Q: What does r2SCAN+rVV10 give for Co(IO3)3 (space group R3, no. 146)?
A: The atomic volume is 17.4 Å^3/atom.

Task: estimate the PBE result for ordered Hf0.5Zr0.5Fe2 (space group F-43m, no. 216).
Answer: heat of formation -0.32 eV atom⁻¹

Task: estimate the r2SCAN+U result for Li3V4O8 (space group C2/m, no. 12).
Answer: atomic volume 9.5 Å^3/atom

Q: What does optB86b-vdW give for Cs3TlTeS (space group P21/m, no. 11)?
A: The mass density is 5.18 g/cm3 and the E_compound − E_competing phases is 29 meV per atom.

Task: estimate the r²SCAN result for V5InC4 (space group R-3m, no. 166).
Answer: net magnetic moment μ 0.08 μB/atom

Task: estimate the HSE06 result for rubidium chlorate (RbClO3) (space group R3m, no. 160).
Answer: theoretical energy gap 7.16 eV

Q: What does r2SCAN+rVV10 give for Pt2GeSiTe2 (space group Cm)?
A: The net magnetic moment μ is 0.00 μB/atom.

Task: estimate the PBEsol result for Co2O2(SO4)·2H2O (space group I-4, no. 82) (compare: mixture).
Answer: GGA-PBEsol atomic volume 9.15 Å^3/atom and E_f (PBEsol) -1.175 eV atom⁻¹

Task: estimate the r2SCAN+rVV10 result for B1 strontium telluride.
Answer: mass density 4.83 g/cm3, E_compound − E_competing phases -338 meV per atom and E_coh per atom 4.26 eV atom⁻¹
In experiments on it, the density is 4.83 g/cm³ (rock-salt) and the cohesive energy is 165 kcal/mol.

Q: What does r²SCAN give for CsCu2F6 (space group I41/amd, no. 141)?
A: The mass density is 4.67 g/cm3, the E_compound − E_competing phases is -47 meV per atom, the E_coh per atom is 3.67 eV atom⁻¹ and the electronic DOS g(E_F) is 0.11 per eV per atom.

Q: What does r2SCAN+U give for thallium cobalt trichloride (TlCoCl3) (space group R-3c, no. 167)?
A: The theoretical energy gap is 3.02 eV.

Q: What does r²SCAN give for SmFeC2 (space group Amm2, no. 38) (remark: 4f moments left out)?
A: The highest magnetic moment on any atom is 1.89 μB, the magnetization is 0.00 T, the absolute spin polarisation at the Fermi level is 0.0 % and the energetic preference for ferromagnetism over the lowest-lying alternative ordering is -78 meV per magnetic atom.

Task: estimate the HSE06 result for LaInTe2 (space group Amm2, no. 38).
Answer: net magnetic moment μ 0.00 μB/atom

Q: What does r²SCAN give for Au2ICl3 (space group Cc)?
A: The heat of formation is -0.32 eV atom⁻¹.

Task: estimate the r²SCAN result for RbLiBa2SCl4 (space group I4/mcm, no. 140).
Answer: mass density 3.44 g/cm3 and E_coh per atom 4.04 eV atom⁻¹

Q: What does r²SCAN give for KYb3N (space group P63/mmc, no. 194)?
A: The heat of formation is -0.38 eV atom⁻¹.